{"formula": "Ga7P4Sb3", "sg": "Cm", "case": "Cm order with 48% unlike pairs", "xc": "PBEsol", "remark": "doubtful: it includes the strain energy of another functional's geometry", "energy per atom referenced to the Cm-ordered phase with 52% unlike pairs [meV/atom]": -2.409}